Within GGA-PBEsol, Mg 4-mer on clean Ge(100) reconstructed p(2×2) with buckled dimers (putative global minimum, unreacted with the surface) (remark: the same calculation in r2SCAN+rVV10 missed its lab check; an atom lies within the surface; the flat form isn't level) is found to have an Eb/n relative to isolated adatoms (positive = attractive) of 0.10 eV, an energy per metal atom referenced to the bulk phase of the metal of -0.17 eV, a binding energy per atom relative to free atoms (positive = bound) of 1.89 eV and a fragmentation energy into adsorbed clusters of 2 and 2 atoms of 0.36 eV.
a 6-atom Ta cluster on clean beta-phase Si3N4(0001) (putative global minimum, unreacted with the surface) was studied in r2SCAN+rVV10 (remark: this method missed its lab check; the intact adatom is only metastable; rests on an intact structure that is metastable against reacting with the surface; the surface is metastable, as it has a lower form; the flat form isn't level), where its Eb/n relative to isolated adatoms (positive = attractive) equals -1.01 eV.